Simulation summary

low-density a-InGaZnO4 model with ρ = 4.75 g·cm⁻³, H atom (neighbours Ga at 1.66 Å (which has 4 O), Zn at 1.84 Å (4 O); nearest O at 2.49 and 2.62 Å) at an O vacancy holding one H (charge -1; as H on metal; the missing O was bonded to 1 In, 1 Ga and 2 Zn; nearest metals Zn at 1.7 Å, Ga at 2.0 Å, Zn at 2.3 Å, In at 2.5 Å and Zn at 3.2 Å) / HSE06 on r²SCAN geometries (remark: such values missed their lab check, which had only other elements; a learned potential made the glass; it may ionize in a larger cell; metals trap two of the electrons, and in HSE06 such forms are almost never as stable as charge +1) / ²H NMR quadrupolar coupling parameter C_Q 0.071 MHz / asymmetry parameter η of the electric field gradient tensor 0.09